Simulation summary

## Al2AsP (space group P-4m2)
revPBE+D3(BJ) results
energy relative to the composition-weighted average of AlP and AlAs in their F-43m forms: 7.910 meV per atom